uncovered (111) face of palladium, surface Pd atom (bonded to 9 Pd, and to Ga of the adsorbate; level with the adsorbate-free surface's top heavy atom; one of 3 alike) beside reacted GaMe3 (split into CH3Ga (on Pd) and 2 × CH3 (on Pd)), coverage 0.95 × 10¹⁴ cm⁻² by r2SCAN ΔSCF on r2SCAN+rVV10 geometries (remark: its lab check passed, but had no case like this; other products may be lower) -> core-level Pd 3d5/2 binding energy (from the Fermi level, calibrated to one measured line) 335.39 eV, core-level Pd 3d5/2 binding-energy shift (relative to the substrate's own line) 0.30 eV, initial-state part of the Pd 3d5/2 shift (relative to the substrate's own line) -0.11 eV, final-state (screening) part of the Pd 3d5/2 shift (relative to the substrate's own line) 0.41 eV
step in which adsorbed CH₂CHCHCH₂ and adsorbed O react to give adsorbed CH₂CHCHCH and adsorbed OH on Ir(100) by harmonic transition-state theory on optB88-vdW//rev-vdW-DF2 (remark: the same calculation in rev-vdW-DF2 missed its lab check on barriers) -> log10 of the forward rate constant in s⁻¹ (200 °C, per site at unit coverages) 2.7, log10 of the forward rate constant in s⁻¹ (300 °C, per site at unit coverages) 4.4, log10 of the forward rate constant in s⁻¹ (400 °C, per site at unit coverages) 5.6, log10 of the backward rate constant in s⁻¹ (300 °C, per site at unit coverages) 2.7